{"formula": "Ca2CrOsO6", "sg": "P21/m", "xc": "r2SCAN+U", "enthalpy of formation [eV per atom]": -2.46}
{"formula": "Fe2OCl4", "sg": "Cmc21", "xc": "r2SCAN+U+rVV10", "enthalpy of formation [eV per atom]": -1.06}
{"formula": "Hg2AuGaO4", "sg": "P2/m", "xc": "r2SCAN meta-GGA", "enthalpy of formation [eV per atom]": -0.78}
{"formula": "Na2NiFeO4", "sg": "C2/m", "xc": "r2SCAN+U", "enthalpy of formation [eV per atom]": -1.57}
{"formula": "sulvanite copper tantalum telluride", "xc": "HSE06 hybrid DFT", "enthalpy of formation [eV per atom]": -0.40}
{"formula": "Mn2Fe2Se5", "sg": "Cm", "xc": "r2SCAN meta-GGA", "enthalpy of formation [eV per atom]": -0.53}
{"formula": "strontium selenate (SrSeO4)", "sg": "P21/c", "xc": "r2SCAN meta-GGA", "enthalpy of formation [eV per atom]": -1.86, "experimental value": "formation enthalpy -1143 kJ/mol (298 K)"}
{"formula": "CaBiF7", "sg": "P21/m", "xc": "r2SCAN meta-GGA", "enthalpy of formation [eV per atom]": -2.76}
{"formula": "Ba2PI", "sg": "R-3m", "xc": "DFT (PBE)", "enthalpy of formation [eV per atom]": -1.48}
{"formula": "silver antimony ditelluride (AgSbTe2)", "sg": "R-3m", "xc": "HSE06 hybrid DFT", "enthalpy of formation [eV per atom]": -0.11, "experimental value": "AgSbTe2 (Fm-3m): formation enthalpy -44.5 kJ/mol (298 K, EMF)"}
{"formula": "FeCr3S6", "sg": "P31m", "xc": "r2SCAN meta-GGA", "enthalpy of formation [eV per atom]": -0.88}
{"formula": "YCoSn", "sg": "Pnma", "case": "no spin", "xc": "r2SCAN meta-GGA", "enthalpy of formation [eV per atom]": -0.42}
{"formula": "Ba2YTi3O8", "sg": "P4/mmm", "xc": "r2SCAN meta-GGA", "enthalpy of formation [eV per atom]": -3.31}
{"formula": "LuCuSe2", "sg": "P3m1", "xc": "r2SCAN+rVV10", "enthalpy of formation [eV per atom]": -1.35}
{"formula": "K4BaTe3", "sg": "I4/mcm", "xc": "DFT (PBE)", "enthalpy of formation [eV per atom]": -1.14}
{"formula": "Mg3In", "sg": "P63/mmc", "xc": "r2SCAN meta-GGA", "enthalpy of formation [eV per atom]": -0.11}